First-principles data

r2SCAN+rVV10 run on α-cristobalite SiO2(101) with 4.9 single silanols per nm², reaction O-SiH3* + AcOH → O-SiH2(OAc)* + H2 (co-reactant's ligand exchange; following O-H* + SiH3(NiPr2) → O-SiH3* + HNiPr2; the grafted Si is bonded to one O of the surface), 1.63 nm² cell finished: highest occupied level of the slab relative to the vacuum level after the reaction and removal of any gaseous product = -7.37 eV, post-reaction slab LUMO (vs. vacuum, any volatile product removed) = -1.67 eV, net change over the step in the simulation cell's out-of-plane dipole (positive outwards, initial surface to final surface, any gas-phase product removed) = -0.20 e Å
r2SCAN+rVV10 run on amorphous Si₃N₄ with surface concentrations [F] = 4.3 nm⁻² and [NH] = 4.3 nm⁻², etch step (*N)3SiF + CF4(g) → (*N)2SiF2 + *N(CF3) (CF4 breaking the Si-N back bond), cleavage of the 1.73 Å bond of the Si initially coordinated by F at 1.58 Å and N at 1.73, 1.77 and 1.80 Å, cell area 1.16 nm² (remark: one patch of a glass that a learned potential made; one site of one small amorphous model; the surface is metastable, as it has a lower form) finished: E_HOMO − E_vac of the slab before reaction = -6.24 eV, vacuum-aligned LUMO level of the starting slab = -2.20 eV
r2SCAN+rVV10 run on hydroxylated m-HfO₂(1̄11) surface with 2.3 nm⁻² terminal and 2.3 nm⁻² bridging OH, reaction O-H* + Si3H8 → O-SiH2(SiH3)* + SiH4 (first ligand exchange), lateral cell size 1.31 nm² finished: E_HOMO − E_vac of the slab before the reaction step = -7.02 eV, E_LUMO − E_vac of the slab before reaction = -2.18 eV, μ_z(TS) − μ_z(initial surface) per cell with z pointing out of the surface = -0.24 e Å, Hirshfeld (stockholder) charge of the reacting O atom in the transition structure = -0.25 e
r2SCAN+rVV10 run on adsorbate-free GaP(001)-2×4 with mixed dimers, reaction PH2C(CH3)3(g) → PHC(CH3)3* + H* (dissociative adsorption; PHC(CH3)3 goes to the Ga atom and H to the P atom) at the two atoms of one dimer (bare Ga and bare P), lateral cell size 2.36 nm² (remark: its k-points omit Γ, so the gap may be too wide) finished: E_HOMO − E_vac of the slab before the reaction step = -4.89 eV, E_LUMO − E_vac of the slab before reaction = -3.41 eV
r2SCAN+rVV10 run on bare (110)-oriented GaAs substrate, etch step NF3(g) → F (on 1 Ga) + NF2 (on 1 As) (NF3 breaking its N-F bond), 1.35 nm² slab model (remark: its k-points omit Γ, so the gap may be too wide) finished: E_HOMO − E_vac of the slab before reaction = -5.54 eV, vacuum-aligned LUMO level of the starting slab = -3.86 eV
r2SCAN+rVV10 run on germanium (100) surface in the 2×1 reconstruction with one chlorine atom at each end of every dimer, etch step (*Ge)GeCl3 + HF(g) → *GeH + GeCl3F(g) (HF breaking the last Ge-Ge back bond; once the site has reacted with 2 Cl2), 1.28 nm² slab model (remark: includes the strain of a crowded layer; its k-points omit Γ, so the gap may be too wide) finished: E_HOMO − E_vac of the slab before reaction = -6.62 eV, vacuum-aligned LUMO level of the starting slab = -5.31 eV
r2SCAN+rVV10 run on bare (110)-oriented In₀.₅Ga₀.₅As substrate, etch step *AsH2 + *AsH → *As + AsH3(g) (AsH3 forming from AsH2 and a neighbouring AsH; once the site has reacted with 3 HCl), 1.46 nm² slab model (remark: its k-points omit Γ, so the gap may be too wide; other bonds change too; the alloy is an ordered stand-in; the product's form varies between like surfaces) finished: highest occupied energy level of the slab relative to vacuum after the reaction step and removal of any gaseous product = -5.99 eV, E_LUMO of the reacted slab (E_vac = 0, any gas product removed) = -4.31 eV
r2SCAN+rVV10 run on uncovered (010) surface of beta-phase Ga₂O₃, etch step *GaF + HF(g) → *GaF-F + H (on 1 O), where F is shared with Ga (HF splitting its H-F bond; once the site has reacted with 1 HF), 1.37 nm² slab model (remark: the surface is metastable, as it has a lower form) finished: E_HOMO − E_vac of the slab before reaction = -6.53 eV, vacuum-aligned LUMO level of the starting slab = -4.67 eV